First-principles data

Q: What does HISS give for a monoclinic Fe2AgS3(010) slab in No. 14 (9.2 Å thick film)?
A: The largest atomic spin magnetic moment is 3.316 μB.

Q: What does HSEsol give for a trigonal BaMnP2S8(11-20) slab in No. 147 (8.7 Å thick film)?
A: The largest atomic spin magnetic moment is 4.070 μB.